DFT results

HSE06+D3(BJ) gives an O vacancy near the interface of a-SiO$_{2}$ on ML MoS$_{2}$ (2-coordinated site (all Si) in amorphous SiO$_{2}$, 5.5 Å away from interface 2) (remark: one site in one model; shallow levels aren't counted) a stable charge across the gap of monolayer MoS2 of 0.00 e.
HISS predicts that interstitial H near the interface of amorphous Al2O3 on monolayer MoS2 (0.4 Å into the monolayer MoS2 from interface 1, bonded to 1 O at charge +1, bonded to 1 S at charge -1) (remark: one site in one model; shallow levels aren't counted; its depth differs with its charge) has a stable charge across the gap of monolayer MoS2 of 1 e.